Si4GeSn3 [Cmm2] by DFT-r2SCAN => lattice constant a 8.243 Å, lattice constant b 8.350 Å, lattice constant c 5.934 Å, density 4.400 g/cm³, mean distance to the nearest neighbour 2.490 Å
NbVB8 [No. 12], P = 12 GPa by DFT-r2SCAN => lattice constant a 5.721 Å, lattice constant b 5.679 Å, lattice constant c 5.718 Å, density 4.704 g/cm³, mean distance to the nearest neighbour 1.858 Å, shortest distance from V to its first shell of neighbours 2.141 Å
Pt6SiGe3 [No. 12], +0.8% strain applied along the [100] axis by DFT-r2SCAN => lattice constant a 12.40 Å, lattice constant b 3.362 Å, lattice constant c 7.618 Å, density 14.81 g/cm³, mean distance to the nearest neighbour 2.554 Å, shortest distance from Ge to its first shell of neighbours 2.554 Å
Sc4SbTe4 [C2/m] by DFT-r2SCAN => lattice constant a 13.82 Å, lattice constant b 4.139 Å, lattice constant c 10.19 Å, density 5.347 g/cm³, mean distance to the nearest neighbour 2.914 Å, β of the conventional cell 120.1 °
GaAl3N3P [No. 38], P = 3 GPa by DFT-r2SCAN => lattice constant a 3.273 Å, lattice constant b 6.662 Å, lattice constant c 9.172 Å, density 3.714 g/cm³, mean distance to the nearest neighbour 1.972 Å, shortest distance from Al to its first shell of neighbours 1.925 Å
Mg2ZnO3 [Immm] by DFT-r2SCAN => lattice constant a 2.992 Å, lattice constant b 4.223 Å, lattice constant c 8.963 Å, density 4.751 g/cm³, mean distance to the nearest neighbour 2.100 Å
Y2CN2O2 [No. 164], (0001) plane strained biaxially by -3% by DFT-r2SCAN => lattice constant a 3.595 Å, lattice constant c 8.372 Å, density 4.426 g/cm³, mean distance to the nearest neighbour 1.769 Å, shortest distance from C to its first shell of neighbours 1.228 Å, longest distance from C to its first shell of neighbours 1.228 Å
LaNiSi [No. 43] by DFT-r2SCAN => lattice constant a 5.925 Å, lattice constant b 5.928 Å, lattice constant c 13.96 Å, density 6.115 g/cm³, mean distance to the nearest neighbour 2.597 Å, mean distance from Ni to its 3 nearest neighbours 2.374 Å